formula  symmetry  case  theory  result
Sr2AuCu intermetallic  P21/m, #11  -  r²SCAN+SOC  electronic DOS in a window of about ±0.4 eV centered on the Fermi energy 0.520 states/eV per atom
CaAg4Al6  P-6m2  Pd substituting for Ag (9-fold site), 1 in 12  vdW-DF2  electronic DOS in a window of about ±0.4 eV centered on the Fermi energy 0.339 states/eV per atom
Y3Lu3Ru4Ni2 intermetallic  I4/mmm, #139  -  HSE06  electronic DOS in a window of about ±0.4 eV centered on the Fermi energy 0.366 states/eV per atom; energy of mixing ΔE_mix (reference states: Y3Ru2Ni and Lu3Ru2Ni, both in space group P4/mmm) 3.445 meV atom⁻¹
SmRh2  Fd-3m  Cu substituting for Rh, 25% Cu  PBEsol  electronic DOS in a window of about ±0.4 eV centered on the Fermi energy 2.919 states/eV per atom; near-EF spin polarization 82.74 %; total spin moment per cell 10.71 Bohr magnetons; largest atomic spin magnetic moment 5.390 Bohr magnetons
thallium telluride Tl5Te3  I4/mcm, #140  Se_Te center (10-fold site), 1/12 substitution  LDA  electronic DOS in a window of about ±0.4 eV centered on the Fermi energy 0.430 states/eV per atom
barium gold nitride Ba8AuN2  P-1, #2  C_N center, 1/6 substitution  HSE03  electronic DOS in a window of about ±0.4 eV centered on the Fermi energy 0.774 states/eV per atom
hafnium zirconium niobium sulfide Hf2ZrNbS8  P3m1, #156  Br_S center (site 1 of 8), 1/32 substitution  LDA  electronic DOS in a window of about ±0.4 eV centered on the Fermi energy 0.307 states/eV per atom
Sn3Si4C3  P1, #1  -  r2SCAN  electronic DOS in a window of about ±0.4 eV centered on the Fermi energy 0.181 states/eV per atom
D019 Ni3In  -  Zr_In center, 1/6 substitution  PBEsol  electronic DOS in a window of about ±0.4 eV centered on the Fermi energy 1.148 states/eV per atom; near-EF spin polarization -8.79 %; largest atomic spin magnetic moment 0.096 Bohr magnetons
Y2TiPd9  P4/mmm  neutral Y vacancy, 24-atom cell  r2SCAN  electronic DOS in a window of about ±0.4 eV centered on the Fermi energy 0.662 states/eV per atom
Sc3In5 intermetallic  Cmmm, #65  neutral V_In center (site 1 of 3), 32-atom supercell  r2SCAN  electronic DOS in a window of about ±0.4 eV centered on the Fermi energy 0.600 states/eV per atom
SrHg2InBi intermetallic  C2/m, #12  -  LDA  electronic DOS in a window of about ±0.4 eV centered on the Fermi energy 0.314 states/eV per atom
niobium vanadium sulfide NbV2S6  P-31m, #162  -  HSE06+D3(BJ)  electronic DOS in a window of about ±0.4 eV centered on the Fermi energy 0.225 states/eV per atom; near-EF spin polarization 87.25 %; largest atomic spin magnetic moment 1.428 Bohr magnetons
magnesium platinum silicide Mg2Pt3Si  R-3m, #166  -  PBEsol  electronic DOS in a window of about ±0.4 eV centered on the Fermi energy 0.264 states/eV per atom
Nb2Mn3Pt intermetallic  R-3m, #166  -  HSE06  electronic DOS in a window of about ±0.4 eV centered on the Fermi energy 0.635 states/eV per atom
BaPd2Cu3 intermetallic  P6/mmm, #191  neutral Ba_i center, 36-atom supercell  r²SCAN+SOC  electronic DOS in a window of about ±0.4 eV centered on the Fermi energy 0.308 states/eV per atom
Nb4B2SnGe  P-6m2  -  MS0  electronic DOS in a window of about ±0.4 eV centered on the Fermi energy 0.448 states/eV per atom
Ta2MoGa intermetallic  P4/mmm, #123  Sn_Ga center, 1/8 substitution  rev-vdW-DF2  electronic DOS in a window of about ±0.4 eV centered on the Fermi energy 0.594 states/eV per atom
RuB2  Pmmn  Al substituting for Ru, 1 in 8  r²SCAN-L  electronic DOS in a window of about ±0.4 eV centered on the Fermi energy 0.281 states/eV per atom
Rh2Pt7 intermetallic  P-31m, #162  -  AM05  electronic DOS in a window of about ±0.4 eV centered on the Fermi energy 1.600 states/eV per atom
HfAuAg intermetallic  I4mm, #107  neutral V_Hf center, 27-atom supercell  r²SCAN+rVV10  electronic DOS in a window of about ±0.4 eV centered on the Fermi energy 0.360 states/eV per atom
ScHfIrCu  F-43m  Mo substituting for Hf, 1 in 8  BEEF-vdW  electronic DOS in a window of about ±0.4 eV centered on the Fermi energy 0.717 states/eV per atom
YRuGa5 intermetallic  P4/mmm, #123  neutral Ru_Y center, 28-atom supercell  PBEsol  electronic DOS in a window of about ±0.4 eV centered on the Fermi energy 0.471 states/eV per atom
Hf4SiN2  Cmcm, #63  Ge_Si center, 1/4 substitution  r2SCAN  electronic DOS in a window of about ±0.4 eV centered on the Fermi energy 0.349 states/eV per atom